* film of TiO$_{2}$ (110) (P4$_{2}$/mnm) on orthorhombic MoO$_{3}$ (100): r2SCAN+rVV10 work of interfacial separation 0.203 J m⁻², shortest nearest-neighbour distance across the interface 2.62 Å, interfacial dipole energy 0.0109 eV
* film of cubic TiN (100) on rhombohedral Sb (0001): r2SCAN+rVV10 work of interfacial separation 0.637 J m⁻², shortest nearest-neighbour distance across the interface 3.03 Å, Φ(TiN) − Φ(Sb) -1.42 eV
* film of cubic KMgF$_{3}$ (100) on cubic AlAs (100): r2SCAN+rVV10 work of interfacial separation 0.971 J m⁻², shortest nearest-neighbour distance across the interface 1.81 Å, interfacial dipole energy -1.55 eV
* P63/mmc Ti2GaC(0001) on Fm-3m MgO(100): r2SCAN+rVV10 (remark: this method failed a lab check: work of separation) work of interfacial separation 0.791 J m⁻²